Simulation summary

MnP-type NiSi (100) surface [Pnma], 10.2 Å thin film by LDA → work function Φ 5.05 eV; vs measured: NiSi (Pnma): work function = 4.82 eV
Y4AgHg2In (11-20) surface [R-3m], 7.8 Å thin film by r²SCAN → work function Φ 3.69 eV